Relaxed structures from a DFT study of an O vacancy near the interface of amorphous Al2O3 on ZnO(11-20)

They can include metastable forms and reference structures, such as a clean host or a free molecule. Learned potentials proposed many of the starting structures, and made any amorphous part.

A periodic cell (Al50O138Zn64, charge +1, net moment 1 μB), relaxed in r2SCAN:
252
Lattice="11.2082 0 0 0 10.4233 0 0 0 24.4161" pbc="T T T"
Zn 7.556 2.72 0.311
O 3.895 7.177 0.54
O 9.566 1.641 0.6
O 7.521 4.62 0.72
Zn 3.805 5.156 0.667
Zn 9.67 10.127 0.674
O 3.781 2.091 0.849
Zn 1.838 2.612 0.794
O 1.852 4.621 0.766
Zn 1.913 7.936 0.843
O 2.025 9.829 0.806
O 9.495 7.271 0.894
Zn 3.767 0.091 0.955
Zn 9.283 5.25 0.952
Zn 7.729 8.094 0.999
O 6.751 1.98 2.137
Zn 6.817 0.028 2.324
Zn 10.323 2.485 2.254
O 4.731 4.623 2.299
Zn 6.626 5.214 2.277
O 6.674 7.209 2.342
Zn 4.816 7.815 2.289
O 4.928 9.799 2.313
O 1.023 1.96 2.39
Zn 4.919 2.656 2.396
O 10.388 4.481 2.361
O 10.456 9.735 2.407
Zn 1.092 10.405 2.394
Zn 1.012 5.187 2.502
O 1.134 7.143 2.471
Zn 10.495 7.772 2.504
Zn 7.609 2.581 3.842
O 9.468 1.933 3.924
O 3.923 1.95 3.926
O 7.568 4.553 3.909
O 3.923 7.186 3.912
Zn 2.041 2.554 3.982
O 2.026 4.529 4.012
Zn 9.446 5.12 4.007
Zn 3.872 5.208 3.974
O 9.478 7.101 4.026
Zn 7.623 7.771 4.003
O 2.075 9.783 3.991
O 7.638 9.752 3.959
Zn 3.945 10.395 3.967
Zn 9.497 10.384 4.003
Zn 2.063 7.814 4.065
O 6.711 1.938 5.491
Zn 10.436 2.537 5.541
O 1.099 1.922 5.579
Zn 4.848 2.571 5.564
O 4.815 4.546 5.56
O 10.432 4.513 5.585
Zn 1.082 5.154 5.636
Zn 6.688 5.155 5.557
O 1.105 7.132 5.633
O 6.701 7.131 5.602
Zn 4.846 7.772 5.572
Zn 10.44 7.751 5.624
O 4.858 9.746 5.559
O 10.451 9.728 5.59
Zn 1.102 10.37 5.605
Zn 6.717 10.386 5.585
Zn 7.661 2.529 7.124
O 7.645 4.503 7.138
O 3.916 1.919 7.159
O 9.523 1.892 7.162
Zn 2.048 2.544 7.191
O 2.037 4.518 7.223
Zn 9.512 5.122 7.229
Zn 3.897 5.155 7.2
O 3.915 7.13 7.179
O 9.513 7.099 7.222
Zn 7.652 7.744 7.222
O 2.048 9.727 7.195
O 7.662 9.717 7.162
Zn 9.525 10.338 7.234
Zn 3.908 10.365 7.171
Zn 2.048 7.754 7.254
O 6.745 1.885 8.748
O 1.136 1.905 8.812
Zn 4.892 2.542 8.756
Zn 10.465 2.496 8.779
O 4.846 4.517 8.8
O 10.459 4.471 8.825
Zn 6.714 5.134 8.75
Zn 10.472 7.724 8.819
Zn 4.866 7.752 8.793
O 4.867 9.724 8.753
O 10.463 9.698 8.84
Zn 1.108 10.349 8.815
Zn 6.739 10.329 8.795
Zn 1.109 5.119 8.859
O 1.132 7.099 8.871
O 6.729 7.108 8.851
Zn 7.707 2.495 10.341
O 7.674 4.471 10.307
Zn 3.906 10.37 10.343
O 9.556 1.8 10.388
O 3.989 1.932 10.379
Zn 2.124 2.554 10.381
Zn 3.926 5.124 10.434
O 9.563 7.048 10.416
O 3.963 7.102 10.41
O 2.063 9.692 10.378
O 7.695 9.655 10.353
O 2.048 4.532 10.474
Zn 9.546 5.059 10.481
Zn 2.098 7.727 10.459
Zn 7.697 7.692 10.46
Zn 9.566 10.228 10.533
Zn 10.585 2.359 11.939
O 4.925 9.73 11.892
O 1.261 1.78 12.011
O 6.805 1.822 12.02
Zn 4.91 2.506 12.045
Zn 6.821 5.083 11.988
Zn 4.891 7.74 12.035
O 10.545 4.329 12.059
O 4.923 4.52 12.075
Zn 10.475 7.601 12.071
Zn 1.205 10.209 12.105
Zn 6.816 10.214 12.056
Zn 1.162 5.114 12.215
O 6.742 7.067 12.226
O 1.234 7.162 12.234
O 10.54 9.591 12.172
O 8.033 4.119 13.099
O 9.227 6.497 13.179
O 8.1 9.27 13.158
O 2.659 9.427 13.212
O 3.703 1.606 13.322
O 2.509 4.159 13.311
O 9.343 1.519 13.4
Al 7.791 2.436 13.398
O 3.779 6.794 13.379
Al 2.139 2.417 13.482
Al 4.16 10.327 13.473
Al 9.68 4.82 13.621
Al 4.019 5.035 13.594
Al 7.876 7.57 13.559
Al 2.313 7.763 13.583
Al 9.635 9.946 13.865
O 0.237 5.523 14.335
O 0.674 2.841 14.366
O 5.553 9.993 14.415
O 11.144 0.268 14.589
O 6.843 1.999 14.804
Al 10.454 1.955 14.826
O 4.923 4.193 14.835
O 9.995 8.342 14.761
O 9.552 3.683 15.031
Al 11.173 7.056 15.139
O 1.398 8.11 15.104
O 7.552 7.398 15.324
Al 6.81 0.264 15.35
Al 1.299 4.316 15.35
O 8.573 10.325 15.52
O 2.779 5.561 15.628
Al 1.019 9.862 15.716
O 2.469 0.337 15.845
Al 6.182 3.239 15.908
O 2.464 3.071 16.052
O 6.851 4.907 16.232
Al 9.018 7.93 16.228
Al 3.818 4.159 16.274
O 4.976 7.719 16.304
Al 6.35 6.593 16.401
O 10.137 1.837 16.589
O 10.281 6.712 16.618
Al 9.912 3.59 16.761
O 0.282 4.408 16.847
Al 3.165 1.57 16.913
O 4.717 2.669 16.891
Al 3.407 6.752 16.93
O 6.331 0.111 17.027
Al 9.449 0.233 17.084
O 11.062 9.743 17.181
O 7.317 2.812 17.322
O 4.486 5.388 17.497
Al 4.982 9.15 17.557
O 1.688 6.761 17.697
O 8.736 8.806 17.725
Al 7.404 4.631 17.906
O 3.99 0.137 17.962
Al 0.119 5.899 17.96
O 7.175 6.593 18.021
Al 6.995 1.325 18.173
O 9.175 4.461 18.155
O 3.778 7.946 18.333
O 2.124 1.64 18.499
O 8.643 0.784 18.603
Al 11.006 9.028 18.827
Al 7.569 8.103 18.873
O 2.816 4.179 19.05
O 6.09 9.07 19.048
Al 4.51 4.63 19.108
O 10.653 7.295 19.128
Al 2.274 7.647 19.098
Al 2.739 0.135 19.176
Al 1.319 3.086 19.193
O 6.246 4.222 19.241
O 1.546 9.24 19.273
O 0.356 4.743 19.383
O 10.859 2.383 19.458
Al 9.948 3.953 19.747
O 6.222 1.52 19.853
Al 9.632 1.265 20.095
O 10.324 9.944 20.191
Al 5.571 10.288 20.232
O 8.605 2.794 20.33
Al 6.935 3.17 20.505
O 2.114 6.674 20.485
O 8.146 7.793 20.529
Al 9.771 6.963 20.637
O 3.81 10.307 20.641
Al 2.374 4.856 20.748
O 4.255 4.997 20.867
O 9.464 5.239 20.922
O 1.755 3.106 20.982
O 6.443 9.668 21.626
O 6.883 4.423 21.827
O 10.976 7.667 21.779
Al 10.823 9.913 21.95
O 1.323 0.175 22.024
O 10.033 1.13 21.995
Al 1.506 7.117 22.118
Al 1.611 1.965 22.244
Al 5.354 5.19 22.221
Al 7.234 7.964 22.189
Al 3.067 10.125 22.298
O 1.834 5.332 22.421
Al 8.649 4.946 22.518
O 5.593 6.98 22.54
O 2.817 8.296 22.501
O 3.283 1.547 22.752
O 8.482 6.794 22.817
O 8.777 3.309 23.166
Al 6.197 10.293 23.256
Al 10.068 2.21 23.391
Al 4.309 7.905 23.396
O 4.621 4.202 23.529
O 10.168 9.222 23.485
O 4.513 9.711 23.537
O 6.098 1.592 23.596
O 0.624 2.662 23.561
O 10.298 5.327 23.618
Al 10.183 7.36 23.584
Al 4.519 2.435 23.676
Al 0.837 5.164 23.825
O 7.152 8.929 23.809
O 0.839 7.035 23.937

A periodic cell (Al50O138Zn64, charge +2), relaxed in r2SCAN:
252
Lattice="11.2082 0 0 0 10.4233 0 0 0 24.4161" pbc="T T T"
Zn 7.457 2.816 0.285
O 3.878 7.191 0.536
O 9.672 1.591 0.598
Zn 7.662 7.519 0.627
Zn 10.008 10.123 0.597
O 7.522 4.735 0.723
Zn 3.783 5.177 0.656
Zn 1.831 2.622 0.82
O 1.851 4.611 0.767
Zn 1.888 7.912 0.835
O 1.946 9.818 0.813
Zn 3.686 0.093 0.929
O 3.767 2.089 0.857
Zn 9.358 5.188 0.944
O 9.563 7.241 0.868
O 6.734 2.057 2.126
Zn 10.337 2.46 2.265
O 4.711 4.654 2.297
Zn 6.601 5.216 2.32
O 6.67 7.225 2.251
Zn 4.809 7.814 2.268
O 4.849 9.809 2.303
O 1.038 1.943 2.409
Zn 4.86 2.706 2.405
O 10.404 4.454 2.379
O 10.435 9.724 2.407
Zn 1.023 5.192 2.499
O 1.129 7.143 2.481
Zn 10.483 7.759 2.502
Zn 1.089 10.393 2.451
Zn 6.56 0.209 2.572
O 3.924 1.949 3.934
O 9.461 1.929 3.925
Zn 7.63 2.628 3.868
O 7.572 4.581 3.913
O 3.93 7.201 3.902
Zn 7.61 7.767 3.921
O 7.613 9.761 3.88
Zn 2.038 2.564 4.008
O 2.027 4.534 4.017
Zn 9.459 5.132 4.017
Zn 3.862 5.228 3.993
O 9.462 7.11 4.018
O 2.049 9.765 4.026
Zn 3.887 10.398 4.007
Zn 9.483 10.387 4.004
Zn 2.059 7.794 4.08
O 6.717 1.924 5.47
O 4.867 9.752 5.548
O 1.096 1.915 5.588
Zn 10.437 2.535 5.555
Zn 4.857 2.575 5.578
O 4.825 4.549 5.553
O 10.43 4.508 5.585
Zn 6.689 5.182 5.574
O 1.097 7.127 5.64
O 6.714 7.157 5.554
Zn 10.432 7.746 5.628
Zn 4.851 7.777 5.575
O 10.426 9.725 5.579
Zn 1.077 10.366 5.643
Zn 6.728 10.373 5.597
Zn 1.08 5.151 5.651
Zn 7.661 2.525 7.128
O 7.646 4.499 7.13
O 7.667 9.708 7.15
O 3.922 1.913 7.155
O 9.522 1.886 7.162
Zn 2.053 2.538 7.207
O 2.044 4.511 7.222
Zn 9.515 5.114 7.243
Zn 3.901 5.15 7.207
O 3.921 7.126 7.168
O 9.513 7.091 7.221
Zn 7.655 7.734 7.209
O 2.053 9.72 7.201
Zn 3.911 10.36 7.181
Zn 2.051 7.745 7.265
Zn 9.528 10.335 7.251
O 6.751 1.875 8.742
O 4.875 9.714 8.747
O 1.14 1.895 8.816
Zn 4.897 2.533 8.764
Zn 10.47 2.487 8.79
O 4.854 4.508 8.794
O 10.466 4.462 8.825
Zn 6.721 5.126 8.758
O 6.737 7.101 8.835
Zn 4.871 7.742 8.797
Zn 10.476 7.713 8.826
O 10.468 9.687 8.839
Zn 1.113 10.339 8.832
Zn 6.746 10.318 8.802
Zn 1.115 5.11 8.868
O 1.137 7.089 8.873
Zn 7.713 2.483 10.346
O 7.684 4.459 10.304
Zn 3.914 10.358 10.346
O 9.563 1.788 10.392
O 3.995 1.919 10.377
Zn 2.13 2.543 10.392
Zn 3.934 5.112 10.435
O 9.568 7.037 10.418
O 3.971 7.09 10.407
O 7.703 9.645 10.35
O 2.072 9.679 10.383
O 2.057 4.521 10.473
Zn 9.556 5.048 10.49
Zn 2.105 7.714 10.469
Zn 7.702 7.681 10.461
Zn 9.574 10.217 10.543
Zn 10.593 2.351 11.947
O 4.934 9.718 11.889
O 1.27 1.772 12.019
O 6.814 1.812 12.02
Zn 4.918 2.492 12.047
Zn 6.835 5.075 11.991
Zn 4.9 7.73 12.036
O 10.556 4.323 12.062
O 4.939 4.507 12.066
Zn 10.482 7.594 12.076
Zn 1.217 10.203 12.116
Zn 6.824 10.203 12.063
Zn 1.173 5.105 12.22
O 6.755 7.06 12.225
O 1.242 7.152 12.238
O 10.552 9.583 12.175
O 8.046 4.111 13.1
O 9.238 6.492 13.187
O 8.114 9.262 13.158
O 2.671 9.417 13.215
O 3.712 1.597 13.324
O 2.523 4.153 13.309
O 9.351 1.514 13.406
Al 7.798 2.428 13.4
O 3.79 6.783 13.378
Al 2.15 2.412 13.492
Al 4.171 10.318 13.473
Al 9.69 4.815 13.627
Al 4.036 5.025 13.582
Al 7.885 7.565 13.566
Al 2.324 7.752 13.587
Al 9.647 9.942 13.869
O 0.246 5.516 14.344
O 0.68 2.841 14.367
O 5.571 9.989 14.406
O 11.157 0.266 14.592
O 6.851 1.997 14.809
Al 10.463 1.953 14.83
O 4.935 4.195 14.834
O 10.004 8.342 14.771
O 9.563 3.685 15.041
Al 11.18 7.053 15.138
O 1.408 8.105 15.107
Al 6.82 0.26 15.349
O 7.56 7.399 15.333
Al 1.307 4.313 15.355
O 8.581 10.322 15.524
O 2.779 5.562 15.64
Al 1.034 9.859 15.715
O 2.49 0.323 15.859
Al 6.193 3.244 15.908
O 2.483 3.064 16.032
O 6.861 4.912 16.235
Al 9.027 7.926 16.237
Al 3.827 4.166 16.268
O 4.984 7.73 16.309
Al 6.353 6.597 16.408
O 10.145 1.836 16.594
O 10.291 6.701 16.619
Al 9.921 3.588 16.769
Al 3.179 1.573 16.908
O 4.728 2.682 16.904
O 0.304 4.389 16.873
Al 3.415 6.762 16.929
O 6.338 0.103 17.028
Al 9.457 0.235 17.081
O 11.073 9.75 17.182
O 7.325 2.815 17.328
O 4.505 5.401 17.489
Al 4.994 9.158 17.561
O 1.699 6.772 17.703
O 8.752 8.804 17.74
Al 7.411 4.635 17.906
O 4.014 0.153 17.983
Al 0.135 5.903 17.955
O 7.185 6.597 18.033
Al 6.994 1.325 18.168
O 9.18 4.464 18.162
O 3.786 7.961 18.337
O 2.123 1.645 18.485
O 8.644 0.788 18.604
Al 11.016 9.043 18.822
Al 7.58 8.104 18.887
O 2.812 4.193 19.018
Al 4.515 4.627 19.088
O 10.667 7.309 19.112
Al 2.284 7.66 19.101
O 6.103 9.074 19.067
Al 2.744 0.148 19.171
Al 1.314 3.097 19.159
O 6.253 4.227 19.241
O 1.551 9.252 19.289
O 10.854 2.401 19.447
O 0.35 4.768 19.409
Al 9.942 3.966 19.753
O 6.229 1.521 19.86
Al 9.627 1.284 20.077
O 10.331 9.958 20.197
Al 5.571 10.295 20.237
O 8.606 2.802 20.354
Al 6.93 3.169 20.497
O 2.132 6.679 20.485
Al 9.79 6.943 20.594
O 8.162 7.789 20.561
Al 2.374 4.858 20.714
O 3.811 10.323 20.651
O 1.765 3.106 20.946
O 4.256 4.986 20.852
O 9.413 5.247 20.932
O 6.435 9.674 21.653
O 6.866 4.411 21.841
O 10.964 7.547 21.784
Al 10.835 9.976 21.93
O 1.318 0.22 22.037
O 10.04 1.171 22.005
Al 1.512 7.081 22.118
Al 1.612 2.01 22.235
Al 5.337 5.197 22.211
Al 7.219 7.999 22.186
Al 3.054 10.142 22.29
O 1.866 5.301 22.405
Al 8.603 4.943 22.526
O 5.574 6.995 22.549
O 2.786 8.313 22.503
O 3.27 1.567 22.764
O 8.377 6.784 22.937
O 8.734 3.313 23.235
Al 6.186 10.293 23.288
Al 10.061 2.242 23.403
Al 4.277 7.917 23.387
O 10.223 9.184 23.423
O 0.619 2.784 23.534
O 4.629 4.211 23.542
O 4.491 9.722 23.547
O 6.082 1.595 23.636
O 10.291 5.303 23.575
Al 10.243 7.31 23.56
Al 4.504 2.445 23.685
Al 0.836 5.054 23.774
O 0.862 6.969 23.93
O 7.161 8.965 23.88

A periodic cell (Al50O138Zn64, charge +2), relaxed in HSE06:
252
Lattice="11.2082 0 0 0 10.4233 0 0 0 24.4161" pbc="T T T"
Zn 7.469 2.803 0.274
O 3.884 7.183 0.515
O 9.66 1.599 0.582
Zn 3.794 5.163 0.636
Zn 7.658 7.494 0.6
Zn 10.007 10.132 0.577
O 1.85 4.612 0.747
O 7.535 4.717 0.725
O 3.765 2.082 0.833
Zn 1.826 2.616 0.793
O 9.563 7.239 0.842
Zn 1.898 7.908 0.822
O 1.955 9.811 0.817
Zn 3.696 0.083 0.905
Zn 9.37 5.183 0.914
O 6.727 2.048 2.133
O 6.675 7.217 2.236
Zn 10.342 2.461 2.261
O 4.714 4.648 2.286
Zn 6.609 5.205 2.314
Zn 4.815 7.807 2.26
O 4.842 9.805 2.298
O 1.042 1.946 2.394
Zn 4.85 2.696 2.388
O 10.402 4.458 2.366
O 10.433 9.726 2.387
Zn 1.091 10.393 2.443
Zn 1.025 5.189 2.485
O 1.125 7.143 2.464
Zn 10.477 7.76 2.48
Zn 6.552 0.2 2.57
O 3.922 1.949 3.929
O 9.463 1.929 3.92
Zn 7.629 2.623 3.873
O 7.573 4.579 3.916
O 3.93 7.2 3.896
Zn 7.61 7.764 3.915
O 7.61 9.762 3.881
Zn 2.034 2.564 4.002
O 2.024 4.537 4.008
Zn 9.46 5.133 4.008
Zn 3.865 5.222 3.984
O 9.466 7.114 4.005
O 2.043 9.765 4.023
Zn 3.881 10.395 4.006
Zn 9.483 10.384 3.991
Zn 2.055 7.791 4.066
O 6.716 1.927 5.479
O 1.096 1.92 5.587
Zn 10.433 2.537 5.557
Zn 4.852 2.574 5.578
O 10.427 4.513 5.583
O 4.82 4.552 5.555
Zn 1.081 5.152 5.648
Zn 6.688 5.181 5.577
O 1.098 7.131 5.634
O 6.713 7.16 5.552
Zn 10.43 7.747 5.623
Zn 4.848 7.776 5.574
O 10.421 9.73 5.576
O 4.86 9.754 5.552
Zn 1.075 10.368 5.642
Zn 6.724 10.373 5.601
Zn 7.657 2.529 7.142
O 7.64 4.507 7.141
O 3.922 1.92 7.164
O 9.52 1.894 7.169
Zn 2.05 2.541 7.211
O 2.039 4.517 7.226
Zn 9.512 5.12 7.242
Zn 3.9 5.153 7.214
O 3.921 7.132 7.174
O 9.514 7.1 7.221
Zn 7.652 7.737 7.212
O 2.047 9.726 7.206
O 7.661 9.715 7.16
Zn 9.524 10.339 7.249
Zn 3.909 10.363 7.19
Zn 2.048 7.748 7.263
O 1.139 1.903 8.826
O 6.748 1.886 8.761
Zn 4.891 2.539 8.78
Zn 10.466 2.495 8.799
O 4.845 4.518 8.81
O 10.458 4.473 8.833
Zn 6.715 5.133 8.773
O 6.737 7.111 8.843
Zn 4.868 7.748 8.808
Zn 10.472 7.719 8.832
O 4.867 9.723 8.764
O 10.462 9.697 8.845
Zn 1.111 10.344 8.84
Zn 6.74 10.326 8.812
Zn 1.112 5.116 8.877
O 1.136 7.098 8.878
O 7.667 4.474 10.329
O 9.559 1.805 10.406
O 3.993 1.929 10.398
Zn 2.126 2.547 10.409
Zn 7.705 2.495 10.37
O 3.972 7.102 10.425
O 9.563 7.051 10.43
O 2.066 9.69 10.397
O 7.691 9.657 10.37
Zn 3.913 10.364 10.372
O 2.052 4.528 10.486
Zn 3.93 5.122 10.459
Zn 9.541 5.06 10.497
Zn 2.105 7.724 10.475
Zn 7.696 7.692 10.474
Zn 9.564 10.233 10.547
O 4.925 9.723 11.922
O 1.261 1.782 12.037
O 6.807 1.828 12.049
Zn 10.582 2.363 11.968
Zn 6.817 5.081 12.023
Zn 4.904 2.505 12.079
O 10.544 4.335 12.072
O 4.915 4.522 12.105
Zn 10.473 7.607 12.089
Zn 4.895 7.731 12.065
Zn 1.208 10.211 12.128
Zn 6.815 10.216 12.081
Zn 1.164 5.11 12.231
O 6.756 7.07 12.249
O 1.233 7.162 12.246
O 10.536 9.595 12.188
O 8.04 4.118 13.116
O 9.237 6.5 13.209
O 8.098 9.273 13.187
O 2.658 9.424 13.236
O 3.693 1.599 13.343
O 2.5 4.158 13.345
O 9.339 1.52 13.421
Al 7.793 2.441 13.427
O 3.771 6.792 13.396
Al 2.137 2.413 13.513
Al 4.155 10.324 13.497
Al 9.684 4.82 13.633
Al 4.007 5.037 13.626
Al 7.888 7.574 13.587
Al 2.307 7.76 13.595
Al 9.635 9.949 13.88
O 0.241 5.524 14.347
O 0.664 2.842 14.375
O 5.546 10.005 14.442
O 11.141 0.272 14.603
O 6.844 2.001 14.829
Al 10.45 1.957 14.838
O 9.994 8.35 14.78
O 4.926 4.189 14.851
O 9.555 3.687 15.041
Al 11.166 7.056 15.14
O 1.389 8.11 15.11
Al 1.308 4.317 15.34
Al 6.812 0.265 15.363
O 7.563 7.399 15.351
O 8.573 10.325 15.541
O 2.792 5.563 15.632
Al 1.018 9.86 15.718
O 2.467 0.326 15.875
Al 6.173 3.241 15.926
O 2.474 3.065 16.03
O 6.849 4.907 16.246
Al 9.028 7.937 16.249
Al 3.817 4.163 16.28
O 4.992 7.718 16.323
Al 6.361 6.593 16.421
O 10.138 1.849 16.598
O 10.287 6.708 16.622
Al 9.928 3.6 16.761
Al 3.165 1.575 16.913
O 4.708 2.684 16.921
O 0.303 4.402 16.856
Al 3.42 6.758 16.931
O 6.34 0.098 17.041
Al 9.458 0.25 17.081
O 11.059 9.753 17.181
O 7.304 2.81 17.339
O 4.491 5.395 17.501
Al 4.989 9.153 17.559
O 1.699 6.76 17.69
O 8.758 8.795 17.761
Al 7.405 4.624 17.909
Al 0.138 5.899 17.945
O 4.014 0.151 17.977
O 7.186 6.585 18.042
Al 6.996 1.317 18.173
O 9.174 4.454 18.152
O 3.765 7.97 18.323
O 2.123 1.638 18.494
O 8.648 0.787 18.602
Al 10.994 9.037 18.813
Al 7.574 8.093 18.887
O 2.81 4.179 19.026
Al 4.51 4.61 19.087
O 10.673 7.302 19.11
Al 2.266 7.655 19.085
O 6.095 9.056 19.061
Al 2.739 0.131 19.155
Al 1.315 3.089 19.171
O 6.246 4.217 19.243
O 1.535 9.245 19.272
O 0.346 4.756 19.39
O 10.857 2.396 19.45
Al 9.942 3.959 19.737
O 6.234 1.507 19.861
Al 9.63 1.281 20.073
O 10.325 9.955 20.192
Al 5.562 10.283 20.221
O 8.609 2.797 20.343
Al 6.934 3.158 20.485
O 2.129 6.673 20.469
Al 9.788 6.935 20.585
O 8.16 7.778 20.556
O 3.806 10.31 20.633
Al 2.38 4.854 20.712
O 4.256 4.98 20.845
O 9.413 5.24 20.914
O 1.759 3.11 20.954
O 6.424 9.656 21.633
O 6.869 4.394 21.83
O 10.961 7.539 21.771
Al 10.834 9.976 21.918
O 1.32 0.207 22.021
O 10.041 1.167 21.993
Al 1.51 7.083 22.096
Al 1.614 1.992 22.222
Al 5.342 5.18 22.196
Al 7.214 7.985 22.173
Al 3.055 10.13 22.268
O 1.875 5.311 22.396
Al 8.608 4.935 22.503
O 5.574 6.977 22.537
O 2.791 8.305 22.482
O 3.274 1.549 22.742
O 8.375 6.768 22.92
O 8.749 3.316 23.22
Al 6.179 10.275 23.262
Al 10.069 2.239 23.388
Al 4.279 7.904 23.366
O 10.224 9.184 23.405
O 0.626 2.738 23.527
O 4.637 4.189 23.523
Al 10.243 7.311 23.54
O 4.489 9.707 23.528
O 6.081 1.571 23.625
O 10.306 5.303 23.556
Al 4.506 2.425 23.665
Al 0.849 5.093 23.766
O 0.864 6.982 23.91
O 7.151 8.947 23.855
